DFT results

crystal & symmetry & system & method & result \\
\hline
LiSiBO$_{4}$ & #82 & - & an optimally tuned hybrid (PBE-based) & theoretical optimally tuned hybrid-functional separation between the lowest direct gap and the fundamental gap 0.52 eV; tuned fraction of short-range exact exchange 37.2 %; position variance ⟨r²⟩ − ⟨r⟩² of the tuning Wannier function 1.63 Å² \\
chalcopyrite GaCuTe$_{2}$ & - & - & an optimally tuned hybrid (PBE-based, with a spin-orbit correction) & theoretical optimally tuned hybrid-functional separation between the lowest direct gap and the fundamental gap 0.00 eV \\
monoclinic Ga$_{2}$O$_{3}$ & - & - & an optimally tuned hybrid (PBE-based, with a spin-orbit correction) & theoretical optimally tuned hybrid-functional separation between the lowest direct gap and the fundamental gap 0.00 eV \\
La$_{2}$O$_{6}$S & #15 & - & an optimally tuned hybrid (PBE-based, with a spin-orbit correction) & theoretical optimally tuned hybrid-functional separation between the lowest direct gap and the fundamental gap 0.18 eV \\
LiAlO2 & R-3m & - & an optimally tuned hybrid (PBE-based) & theoretical optimally tuned hybrid-functional separation between the lowest direct gap and the fundamental gap 0.00 eV; tuned fraction of short-range exact exchange 36.4 %; position variance ⟨r²⟩ − ⟨r⟩² of the tuning Wannier function 0.86 Å² \\
Zn$_{2}$P$_{2}$S$_{6}$ & #12 & - & an optimally tuned hybrid (PBE-based, with a spin-orbit correction) & theoretical optimally tuned hybrid-functional separation between the lowest direct gap and the fundamental gap 0.22 eV \\
Sn$_{3}$SrS$_{4}$ & #8 & - & an optimally tuned hybrid (PBE-based, with a spin-orbit correction) & theoretical optimally tuned hybrid-functional separation between the lowest direct gap and the fundamental gap 0.04 eV \\
ZrRhSb & F-43m & - & an optimally tuned hybrid (PBE-based, with a spin-orbit correction) & theoretical optimally tuned hybrid-functional separation between the lowest direct gap and the fundamental gap 0.91 eV \\
BiCl$_{3}$ & #147 & - & an optimally tuned hybrid (PBE-based, with a spin-orbit correction) & theoretical optimally tuned hybrid-functional separation between the lowest direct gap and the fundamental gap 0.27 eV \\
portlandite CaO$_{2}$H$_{2}$ & - & - & an optimally tuned hybrid (PBE-based) & theoretical optimally tuned hybrid-functional separation between the lowest direct gap and the fundamental gap 0.00 eV; tuned fraction of short-range exact exchange 37.5 %; position variance ⟨r²⟩ − ⟨r⟩² of the tuning Wannier function 1.10 Å² \\
YGaGeO5 & Pbam & - & an optimally tuned hybrid (PBE-based, with a spin-orbit correction) & theoretical optimally tuned hybrid-functional separation between the lowest direct gap and the fundamental gap 0.01 eV \\
PbI$_{2}$ & #164 & - & an optimally tuned hybrid (PBE-based, with a spin-orbit correction) & theoretical optimally tuned hybrid-functional separation between the lowest direct gap and the fundamental gap 0.00 eV \\
cubic antiperovskite Li$_{3}$OI & - & - & an optimally tuned hybrid (PBE-based, with a spin-orbit correction) & theoretical optimally tuned hybrid-functional separation between the lowest direct gap and the fundamental gap 0.00 eV \\
CaVO3(OH) & P1 & - & an optimally tuned hybrid (PBE-based) & theoretical optimally tuned hybrid-functional separation between the lowest direct gap and the fundamental gap 0.09 eV; tuned fraction of short-range exact exchange 23.0 %; position variance ⟨r²⟩ − ⟨r⟩² of the tuning Wannier function 1.22 Å² \\
Ca$_{4}$SrO$_{5}$ & #166 & permittivity: HSE06 & an optimally tuned hybrid (PBE-based, from HSE06's permittivity, with a spin-orbit correction) & theoretical optimally tuned hybrid-functional separation between the lowest direct gap and the fundamental gap 0.36 eV \\